Simulation summary

According to r²SCAN+D3, BaMn<sub>2</sub>P<sub>2</sub> in I4/mmm, tetragonal has a compression modulus of 57 GPa.